Calculated properties

At the r²SCAN on HSE06 geometries level, the (Ge_{C} + Mg_{C}) complex in cubic diamond (C) (charge -1, spin 1/2, about Cs symmetry, nucleus: C with 4 C at 1.52 to 1.55 Å, 4.27 Å from the atom with the most spin) shows a net spin within the atom's Voronoi cell of 0.012 electrons. According to PBEsol on HSE06 geometries, the (S_{C} + V_{Si}) complex in 4H-SiC (space group P63mc, hexagonal) (4H polytype, charge +1, spin 3/2, on the hexagonal site of Si and the quasi-cubic site of C, about Cs symmetry, nucleus: Si with 4 C at 1.85 to 1.89 Å, 1.85 Å from the atom with the most spin, mean of 2 alike) (remark: a state with opposed spins is lower; the ground state is unsure) has a net spin within the atom's Voronoi cell of 0.017 electrons. At the DD-PBE0 on HSE06 geometries level, the (Zr_{Al} + V_{Al}) complex in w-AlN (charge -1, spin 1/2, about C1 symmetry, nucleus: Al with 4 N at 1.87 to 1.89 Å, 1.87 Å from the atom with the most spin) shows a net spin within the atom's Voronoi cell of 0.002 electrons. At the DFT-HSE06 level, Nb on Zr's site next to Sr on Zr's site in monoclinic ZrO2 (space group P21/c) (charge -2, spin 1/2, about C1 symmetry, nucleus: Nb with 7 O at 1.94 to 2.29 Å, part of the defect and with the most spin) shows a net spin within the atom's Voronoi cell of 0.750 electrons, a PAW-sphere s spin population of the atom of 0.005 electrons, a p-projected spin magnetization within the atom's PAW sphere of 0.006 electrons and a d-projected spin magnetization within the atom's PAW sphere of 0.731 electrons. According to r²SCAN on HSE06 geometries, the Ni_{Ti} defect in anatase TiO2 (space group I41/amd, tetragonal) (charge +2, spin 1, about C2 symmetry, nucleus: Ti with 6 O at 1.81 to 2.16 Å, 2.16 Å from the atom with the most spin, mean of 2 alike) (remark: a lower, rearranged state exists) has a net spin within the atom's Voronoi cell of -0.016 electrons. At the DFT-HSE06 level, La on Hf's site next to W on Hf's site in monoclinic HfO2 (space group P21/c) (charge -2, spin 3/2, about C1 symmetry, nucleus: Hf with 7 O at 2.01 to 2.25 Å, 3.87 Å from the atom with the most spin) shows a net spin within the atom's Voronoi cell of 0.027 electrons, a PAW-sphere s spin population of the atom of 0.001 electrons, a p-projected spin magnetization within the atom's PAW sphere of 0.001 electrons and a d-projected spin magnetization within the atom's PAW sphere of 0.027 electrons. At the DFT-HSE06 level, the Bi_{Si} defect in beta-Si3N4 (space group P63/m, hexagonal) (charge 0, spin 1/2, about Cs symmetry, nucleus: Si with 4 N at 1.71 to 1.73 Å, 4.22 Å from the atom with the most spin, mean of 2 alike) (remark: this charge is never the stable one) shows a net spin within the atom's Voronoi cell of 0.002 electrons, a PAW-sphere s spin population of the atom of 0.001 electrons and a p-projected spin magnetization within the atom's PAW sphere of 0.001 electrons. At the DFT-HSE06 level, P on In's site next to P on In's site in zinc-blende InP (space group F-43m) (charge +1, spin 1/2, about C1 symmetry, nucleus: P with 4 In at 2.56 to 2.59 Å, 4.21 Å from the atom with the most spin) (remark: this charge is never the stable one) shows a net spin within the atom's Voronoi cell of 0.030 electrons, a PAW-sphere s spin population of the atom of 0.005 electrons, a p-projected spin magnetization within the atom's PAW sphere of 0.012 electrons and a d-projected spin magnetization within the atom's PAW sphere of 0.001 electrons. At the DD-PBE0 on HSE06 geometries level, the (N_{O} + W_{Hf}) complex in ordered Hf0.5Zr0.5O2 (space group Pc, monoclinic) (polar orthorhombic phase, Hf and Zr in alternate (001) planes, charge -1, spin 1, on the O site with 2 Hf and 2 Zr at a mean 2.19 Å, about C1 symmetry, nucleus: Hf with 6 O at 2.06 to 2.24 Å and 1 N at 2.19 Å, 3.42 Å from the atom with the most spin) shows a net spin within the atom's Voronoi cell of 0.011 electrons. According to DFT-HSE06, Hf on Y's site next to N on O's site in cubic Y2O3 (space group Ia-3) (charge +1, spin 1/2, on the Y site with 6 O at a mean 2.28 Å, about C1 symmetry, nucleus: Hf with 5 O at 2.10 to 2.18 Å and 1 N at 2.14 Å, part of the defect, 2.14 Å from the atom with the most spin) has a net spin within the atom's Voronoi cell of -0.016 electrons, a PAW-sphere s spin population of the atom of -0.001 electrons, a p-projected spin magnetization within the atom's PAW sphere of -0.001 electrons and a d-projected spin magnetization within the atom's PAW sphere of -0.016 electrons. According to r²SCAN on HSE06 geometries, the Hf_{Ga} defect in zinc blende GaP (charge 0, spin 1/2, about D2 symmetry, nucleus: Ga with 4 P at 2.35 to 2.36 Å, 3.9 Å from the atom with the most spin, mean of 4 alike, the lower in isotropic coupling's size of 2 such) has a net spin within the atom's Voronoi cell of 0.006 electrons. According to DFT-HSE06, the Cr_{Al} defect in corundum (Al2O3) (charge +2, spin 1/2, about C1 symmetry, nucleus: Cr with 6 O at 1.68 to 1.98 Å, part of the defect and with the most spin) has a net spin within the atom's Voronoi cell of 1.152 electrons, a PAW-sphere s spin population of the atom of 0.006 electrons, a p-projected spin magnetization within the atom's PAW sphere of 0.016 electrons and a d-projected spin magnetization within the atom's PAW sphere of 1.145 electrons. According to PBEsol on HSE06 geometries, the (Mg_{Si} + Sn_{Si}) complex in α-quartz SiO2 (charge -1, spin 1/2, about C1 symmetry, nucleus: Sn with 4 O at 1.90 to 1.93 Å, part of the defect, 1.93 Å from the atom with the most spin) (remark: HSE06, which gave the structure, may spread the hole too far) has a net spin within the atom's Voronoi cell of -0.003 electrons. At the DFT-HSE06 level, the (S_{As} + H_{i}) complex in zinc blende GaAs (charge +1, spin 1/2, about C3v symmetry, nucleus: Ga with 4 As at 2.44 to 2.45 Å, 5.86 Å from the atom with the most spin, mean of 3 alike) (remark: this charge is never the stable one) shows a net spin within the atom's Voronoi cell of 0.005 electrons, a PAW-sphere s spin population of the atom of 0.002 electrons and a p-projected spin magnetization within the atom's PAW sphere of 0.003 electrons. According to DFT-HSE06, the Rh_{i} defect in diamond cubic Si (space group Fd-3m, cubic) (charge +1, spin 1, about Td symmetry, nucleus: Si with 4 Si at 2.33 to 2.40 Å and 1 Rh at 2.48 Å, 2.48 Å from the atom with the most spin, mean of 4 alike) has a net spin within the atom's Voronoi cell of 0.105 electrons, a PAW-sphere s spin population of the atom of 0.003 electrons, a p-projected spin magnetization within the atom's PAW sphere of 0.050 electrons and a d-projected spin magnetization within the atom's PAW sphere of -0.002 electrons. At the DD-PBE0 on HSE06 geometries level, the (Hf_{La} + Y_{La}) complex in hexagonal La2O3 (space group P-3m1, trigonal) (charge 0, spin 1/2, about C1 symmetry, nucleus: La with 7 O at 2.34 to 2.67 Å, 6.59 Å from the atom with the most spin) shows a net spin within the atom's Voronoi cell of 0.005 electrons. At the r²SCAN on HSE06 geometries level, the (P_{Si} + V_{Hf}) complex in zircon-type HfSiO4 (charge 0, spin 1/2, about C1 symmetry, nucleus: Hf with 8 O at 1.97 to 2.36 Å, 2.36 Å from the atom with the most spin) (remark: this charge is never the stable one) shows a net spin within the atom's Voronoi cell of -0.009 electrons.